Computed values

* trigonal IrCo2 (space group P-3m1), Co-site Ni (NiCo) (site 4 of 4), 4.17% Ni doping: r2SCAN meta-GGA (remark: not the ground state) cell parameter a 2.627 Å, c-axis lattice parameter 24.59 Å, average bond length at the dopant site (12 nearest neighbors) 2.544 Å, atomic volume change ΔΩ/Ω_0 0.058 %
* orthorhombic Mo2C (space group Pnnm): r2SCAN meta-GGA cell parameter a 4.695 Å, lattice constant b 5.248 Å, c-axis lattice parameter 3.018 Å
* Al2GeTe (space group I-42d): r2SCAN meta-GGA cell parameter a 5.981 Å, c-axis lattice parameter 11.96 Å
* orthorhombic Al4CO4 (space group Cmc2_1), Al-site Re (ReAl) (site 3 of 3), substituted fraction x = 1/16: HSE06 hybrid DFT cell parameter a 5.765 Å, lattice constant b 8.598 Å, c-axis lattice parameter 9.145 Å, average bond length at the dopant site (4 nearest neighbors) 2.020 Å, atomic volume change ΔΩ/Ω_0 1.631 %
* tetragonal Co2WSi3 (space group P-4m2): r2SCAN meta-GGA cell parameter a 3.846 Å, c-axis lattice parameter 5.433 Å
* orthorhombic Nb4AlC2 (space group Cmcm), Al-site Ga (GaAl), substituted fraction x = 1/4: r2SCAN meta-GGA cell parameter a 3.292 Å, lattice constant b 10.58 Å, c-axis lattice parameter 11.27 Å, average bond length at the dopant site (6 nearest neighbors) 2.654 Å, atomic volume change ΔΩ/Ω_0 -0.159 %
* tetragonal Ta4Pt5 (space group I4/mmm): r2SCAN meta-GGA cell parameter a 8.722 Å, c-axis lattice parameter 3.858 Å, density 19.23 g/cm3, nearest-neighbor distance averaged over all atoms 2.785 Å, Ta–neighbour distance averaged over the 12 closest atoms 2.863 Å
* rhombohedral Na2CaSnBr6 (space group R3): r2SCAN meta-GGA cell parameter a 7.407 Å, c-axis lattice parameter 20.06 Å
* monoclinic BaMg4In8 (space group C2/m): DFT (PBEsol) cell parameter a 11.89 Å, lattice constant b 10.30 Å, c-axis lattice parameter 6.180 Å
* monoclinic MgInF5 (space group C2/c), In-site Pb (PbIn), substituted fraction x = 1/4: HSE06 hybrid DFT cell parameter a 8.793 Å, lattice constant b 6.433 Å, c-axis lattice parameter 7.410 Å, average bond length at the dopant site (7 nearest neighbors) 2.308 Å, atomic volume change ΔΩ/Ω_0 2.882 %
* monoclinic TiAu4 (space group C2/m): r2SCAN meta-GGA cell parameter a 9.227 Å, lattice constant b 3.980 Å, c-axis lattice parameter 6.525 Å
* tetragonal HfIrNi2Ge2 (space group P4mm): r2SCAN meta-GGA cell parameter a 3.680 Å, c-axis lattice parameter 6.307 Å, density 12.31 g/cm3, nearest-neighbor distance averaged over all atoms 2.416 Å, Hf–neighbour distance averaged over the 9 closest atoms 2.788 Å
* hexagonal Mg2Sc3Pd3 (space group P6_3/mcm): r2SCAN meta-GGA cell parameter a 7.933 Å, c-axis lattice parameter 5.509 Å
* tetragonal LuScCu2O2Se2 (space group P4mm), Lu-site Sr (SrLu), substituted fraction x = 1/4: r2SCAN meta-GGA cell parameter a 3.787 Å, c-axis lattice parameter 8.816 Å, average bond length at the dopant site (4 nearest neighbors) 2.457 Å, atomic volume change ΔΩ/Ω_0 3.450 %
* CdSe (space group R3m): r2SCAN meta-GGA cell parameter a 4.340 Å, c-axis lattice parameter 31.85 Å
* orthorhombic GdRu2B2 (space group Fddd): DFT (PBEsol) cell parameter a 6.547 Å, lattice constant b 8.886 Å, c-axis lattice parameter 9.723 Å, density 8.948 g/cm3, nearest-neighbor distance averaged over all atoms 2.191 Å, minimum interatomic distance 2.044 Å